Calculated properties

| formula | system | method | remark | result |
|---|---|---|---|---|
| amorphous In-Ga-Zn oxide (In:Ga:Zn = 3:1:1) | O atom (bonded to 2 In, 1 Ga and 1 Zn; 3.99 Å from the defect) at interstitial H (charge -1; as a hydroxyl; nearest metals In at 2.7 Å, In at 2.7 Å, In at 2.7 Å, In at 2.8 Å and Ga at 3.1 Å) | r2SCAN meta-GGA | such values missed their lab check; a learned potential made the glass; metals trap two of the electrons, and in HSE06 such forms are almost never as stable as charge +1; includes a lasting rearrangement of the glass | oxygen-17 quadrupolar coupling C_Q 1.66 MHz; EFG asymmetry parameter η 0.20 |
| amorphous In-Zn-O with In:Zn = 1:2 | O atom (bonded to 1 In and 3 Zn; 2.55 Å from the defect) at interstitial H (charge -1; as H on metal; nearest metals Zn at 1.6 Å, In at 1.8 Å, Zn at 2.3 Å, Zn at 3.3 Å and In at 3.4 Å) | LAK on r²SCAN geometries | such values missed their lab check; a learned potential made the glass; usually not the lowest form at this charge | oxygen-17 quadrupolar coupling C_Q -1.58 MHz |
| amorphous In-Ga-Zn-O (In:Ga:Zn = 1:4:1) | O atom (bonded to 3 Ga at 1.82 to 2.03 Å), no defects, quench #4 | r2SCAN meta-GGA | such values missed their lab check; a learned potential made the glass | oxygen-17 quadrupolar coupling C_Q -4.15 MHz; EFG asymmetry parameter η 0.56 |
| amorphous In-Ga-Zn-O (In:Ga:Zn = 3:2:1) | O atom (bonded to 2 In and 1 Zn; 3.70 Å from the defect) at interstitial H (charge -1; as H on metal; nearest metals Zn at 1.7 Å, In at 2.0 Å, Ga at 3.0 Å, In at 3.3 Å and Zn at 3.4 Å) | r2SCAN meta-GGA | such values missed their lab check; a learned potential made the glass; usually not the lowest form at this charge; includes a lasting rearrangement of the glass | oxygen-17 quadrupolar coupling C_Q 4.56 MHz; EFG asymmetry parameter η 0.28 |
| amorphous In-Ga-Zn-O (In:Ga:Zn = 2:1:2) | O atom (bonded to 3 In and 1 Zn; 3.94 Å from the defect) at interstitial H (charge +1; as a hydroxyl; nearest metals In at 2.5 Å, In at 2.5 Å, In at 2.7 Å, Zn at 3.0 Å and In at 3.3 Å) | HSE06 on r²SCAN geometries | such values missed their lab check; a learned potential made the glass | oxygen-17 quadrupolar coupling C_Q 1.32 MHz |
| amorphous In-Ga-Zn-O (In:Ga:Zn = 2:3:1) | O atom (bonded to 3 Ga; 3.93 Å from the defect) at interstitial H (charge -1; as a hydroxyl; nearest metals Ga at 2.1 Å, Ga at 2.3 Å, In at 2.4 Å, Zn at 2.7 Å and Zn at 3.2 Å) | r2SCAN meta-GGA | such values missed their lab check; a learned potential made the glass; the structure isn't a minimum in HSE06; metals trap two of the electrons, and in HSE06 such forms are almost never as stable as charge +1 | oxygen-17 quadrupolar coupling C_Q 5.11 MHz; EFG asymmetry parameter η 0.04 |
| amorphous Ga-Zn-O with Ga:Zn = 1:1 | O atom (bonded to 2 Ga and 1 Zn; 3.20 Å from the defect) at interstitial H (charge -1; as a hydroxyl; nearest metals Zn at 2.5 Å, Ga at 2.5 Å, Zn at 2.5 Å, Ga at 2.6 Å and Ga at 3.0 Å) | HSE06 on r²SCAN geometries | such values missed their lab check; a learned potential made the glass; metals trap two of the electrons; includes a lasting rearrangement of the glass | oxygen-17 quadrupolar coupling C_Q 5.86 MHz |
| amorphous In-Zn-O with In:Zn = 1:1 | O atom (bonded to 1 In and 3 Zn; 2.80 Å from the defect) at an O vacancy holding one H (charge -1; as H on metal; the missing O was bonded to 1 In and 3 Zn; nearest metals Zn at 2.2 Å, Zn at 2.2 Å, Zn at 2.2 Å, In at 2.3 Å and Zn at 2.7 Å) | HSE06 on r²SCAN geometries | such values missed their lab check; a learned potential made the glass; it may ionize in a larger cell; metals trap two of the electrons, and in HSE06 such forms are almost never as stable as charge +1; the sign means little, as η is near 1 | oxygen-17 quadrupolar coupling C_Q -2.75 MHz |